Q: What does MACE-MPA-0 (machine-learned potential) give for IrMn₆Ni in P4/mmm?
A: The bulk modulus B is 126 GPa.